When HfSi in Fm-3m is calculated with rSCAN (remark: doubtful: it includes the strain energy of another functional's geometry), the energy per atom referenced to the Pnma structure is 238.9 meV per atom. We ran r2SCAN+rVV10 on carbon diselenide (CSe2) in Pna2_1 and found that its energy per atom referenced to the Pnma structure is 4.91 meV per atom. When carbon dioxide (CO2) in Pnma (initial space group Pna21) is calculated with SCAN+rVV10, the energy per atom referenced to the Pnma structure is 0.00 meV per atom.